First-principles data

Crystal & System & Theory & Calculated electronic gap of the thin slab model with its surface states prior to the reaction step [eV] & Slab HOMO energy vs. vacuum before reaction [eV] & Vacuum-referenced LUMO level of the slab prior to the reaction [eV] & Calculated HOMO–LUMO gap of the thin slab after reaction (including surface states, any gaseous by-product removed) [eV] & Position of the slab's highest filled level on the vacuum scale following the reaction and release of any volatile product [eV] & Lowest unoccupied eigenvalue of the final-state slab (E_vac = 0, any gas-phase product removed) [eV] \\
\hline
SiO₂(101) (α-cristobalite, 4.9 single silanols/nm²) & reaction O-H* + Si2Cl6 + H2O → O-Si(SiCl3)Cl2* + HCl + H2O (first ligand exchange; SiCl3 = trichlorosilyl), 1.63 nm² cell & HSE06-D3(BJ)//r2SCAN+rVV10 & 7.75 & -9.20 & -1.44 & 6.90 & -8.40 & -1.50 \\